Crystal	Symmetry	System	Method	Remark	Result
tetragonal Ag2NiO4	I4_1/a, tetragonal	-	GGA-PBE	-	electronic DOS in a window of about ±0.4 eV centered on the Fermi energy 0.547 states/eV per atom
rhombohedral ClLi4N	R-3m, rhombohedral	-2% biaxial strain in the (0001) plane	GGA-PBEsol	without LO-TO splitting	ω_max(Γ) 622 cm⁻¹
trigonal AlN3ScY	P3m1, trigonal	+2.4% uniaxial strain along [1-100]	r2SCAN meta-GGA	-	calculated Eg 0.70 eV
Ti3Ta2VN6	Amm2	-	PET-OMat-S (machine-learned potential)	-	lowest q = 0 optical phonon frequency ν_opt (minus sign if imaginary) 121.1 cm⁻¹